MVS gives HgPbSSe (space group P3m1) (remark: doubtful) a mean electron mass of 0.32 electron masses.
r2SCAN predicts that LaCsTe2 (space group R3m) has a mean electron mass of 0.68 electron masses.
PBEsol gives Mg2Ba4Sb3As (space group Cm) a mean electron mass of 0.34 electron masses.
v2-sregTM predicts that B6NP5 (space group Pmm2) has a mean electron mass of 0.38 electron masses.
mBEEF predicts that barium orthogermanate (Ba2GeO4) (space group Ama2) has a mean electron mass of 0.44 electron masses.
HLE17 predicts that BeNa2GeSe2S2 (space group C2) has a mean electron mass of 2.65 electron masses.
mBEEF predicts that Cu2MgSiSTe3 (space group Cm) (remark: doubtful) has a mean electron mass of 0.20 electron masses.
HLE17 gives NbAu3SeTe3 (space group R3m) a mean electron mass of 1.26 electron masses.
PBEsol+D4 predicts that Na6OTe2 (space group P-3m1) has a mean electron mass of 0.19 electron masses.
WC gives LaNiSb (space group F-43m) a mean electron mass of 0.55 electron masses.
r2SCAN+rVV10 predicts that GeGaSbSe (space group P3m1) has a mean electron mass of 0.18 electron masses.
r2SCAN+D3(BJ)-ATM gives CdSrSSe (space group R3m) a mean electron mass of 0.19 electron masses.
r2SCAN+D3(BJ) gives GaZn3ScO6 (space group R3m) a mean electron mass of 0.32 electron masses.
vdW-DF-C09 gives ZnMg5Se2Te4 (space group P3m1) a mean electron mass of 0.16 electron masses.
PBEsol gives LiSrAs (space group P6_3/mmc) a mean electron mass of 0.40 electron masses.
PBEsol gives Au3TeSe3Br (space group R3m) (remark: doubtful: it relaxed to a cell whose proportions differ from the given one's by over 8%) a mean electron mass of 0.56 electron masses.